Computed values

hybrid DFT (HSE06) gives cubic Li2CdSi (F-43m) (fixed Li2ZnSi cell) a calculated bandgap of 0.47 eV. DFT (r2SCAN) gives rhombohedral Mg2GaAl3O8 (R3m) (-2.4% biaxial strain parallel to (10-10)) an electron effective mass of 0.38 m0. EAM (force field) predicts that NiPd3Au3Al (C222) (remark: doubtful: it relaxed to a cell whose proportions differ from the given one's by over 8%) has a polycrystalline shear modulus in the Voigt-Reuss-Hill approximation of 39.60 GPa, a Young's modulus (Voigt–Reuss–Hill average) of 109.6 GPa, a highest Γ-point phonon frequency of the simulation cell of 270.8 cm-1, a ΔE relative to the C2/c configuration of -2.059 meV atom⁻¹, an isotropic Poisson ratio (VRH) of 0.384 and a speed of sound (longitudinal, polycrystalline) of 3.961 km/s. Tersoff (force field) predicts that monoclinic GeSi13 (Cm) has a mean atomic volume of 20.2 A^3/atom. DFT (LDA) gives monoclinic Y2Ir6Al (C2/m) (fixed Y2Pt6Al cell) an electronic DOS in a window of about ±0.2 eV centered on the Fermi energy of 0.776 states/eV per atom. DFT (PBEsol) predicts that orthorhombic NbCoSi (Imma) has a formation enthalpy of -0.73 eV/atom. rVV10 gives triclinic C6H6BIO2 (P-1) (under 1 GPa pressure) an electron effective mass of 1.68 m0. hybrid DFT (HSE06) gives orthorhombic Sn2Zn2SeTe3 (Cmmm) a calculated bandgap of 0.00 eV. RPA@r²SCAN predicts that hexagonal Mn5Ni (P-62m) has a formation enthalpy of 0.00 eV/atom. DFT (PBEsol) gives trigonal Ni7AuSn8 (P-3m1) a formation enthalpy of -0.29 eV/atom. DFT (PBEsol) gives Be3Cd3SeTe5 (P3m1) a calculated density of 5.561 g/cc, a ⟨dNN⟩ of 2.505 Å, an a-axis lattice constant of 4.193 Å, a lattice parameter c of 21.20 Å and an average nearest-neighbor distance at the 4-coordinate Cd site of 2.719 Å. hybrid DFT (HSE06) gives rhombohedral RbCeS2 (R-3m) (applied [11-20]–[0001] shear of +2.25%) a magnetic moment per atom of 0.25 μB/atom.